Calculated properties

Q: What does optB86b-vdW give for neutral V_{Nb} in D022 NbAl3 (I4/mmm, No. 139) (supercell of 36 atoms)?
A: The electronic DOS in a window of about ±0.4 eV centered on the Fermi energy is 0.221 states/eV per atom.